DFT results

At the r2SCAN level, Al1 In2 Mg1 [I-4m2] (-3% (001) biaxial strain) (remark: doubtful) shows an energy relative to the unstrained cell of 6.087 meV/atom.
According to SevenNet-l3i5 (machine-learned potential), Nb1 Ta1 V1 [Imma] ([100], [001] shear strain component = +1.5%) has an energy relative to the unstrained cell of 0.284 meV/atom and a shear stress of 0.355 GPa.
According to r2SCAN, stannite Cu<sub>2</sub>HgSiTe<sub>4</sub> (uniaxial strain ∥ [100]: +1.6%) has an energy relative to the unstrained cell of 0.953 meV/atom and a uniaxial stress, positive in tension of 0.691 GPa.
At the r2SCAN+D3(BJ) level, Se6 Sn1 Ti1 Zr1 [P3m1] (uniaxial strain ∥ [0001]: +1%) shows an energy relative to the unstrained cell of 0.244 meV/atom and a uniaxial stress, positive in tension of 0.320 GPa.
According to r2SCAN, Li3 S3 Sc2 Te3 Y1 [P31m] (-1.6% (10-10) biaxial strain) has an energy relative to the unstrained cell of 3.463 meV/atom and a mean in-plane stress, positive in tension of -1.412 GPa.
According to SevenNet-l3i5 (machine-learned potential), hexagonal Pd<sub>2</sub>Ge (+2% (0001) biaxial strain) has an energy relative to the unstrained cell of 1.708 meV/atom and a mean in-plane stress, positive in tension of 0.803 GPa.
At the PET-MAD-S 1.6 (machine-learned potential) level, Cs1 F6 Na1 Se1 [P312] (-1% (0001) biaxial strain) shows an energy relative to the unstrained cell of 0.506 meV/atom and a mean in-plane stress, positive in tension of -0.406 GPa.
According to AM05, Al1 In2 N3 [P3m1] (under uniaxial strain of -1.5% in the [0001] direction, other dimensions fixed) has an energy relative to the unstrained cell of 3.187 meV/atom and a uniaxial stress, positive in tension of -4.735 GPa.